First-principles data

1. orthorhombic thallium bromide, neutral point defect V_Br, 24-site supercell, μ_Br at the Br-rich limit: rev-vdW-DF2 defect formation enthalpy ΔHf 3.12 eV
2. HfTa3C2 (space group P6_3/mmc), neutral point defect O_i, 48 atoms per supercell, pure elements as reference: r²SCAN defect formation enthalpy ΔHf -4.84 eV
3. Sc2HfB6 (space group P6/mmm), neutral point defect B_i, 27 atoms per supercell, pure elements as reference: PET-MAD-S 1.6 (machine-learned potential) defect formation enthalpy ΔHf 4.09 eV
4. MgNiAu6 (space group P4/mmm), neutral Au-on-Ni antisite, 32-atom cell, from the pure elements: GAM (remark: doubtful: it includes the strain energy of another functional's geometry) defect formation enthalpy ΔHf 0.03 eV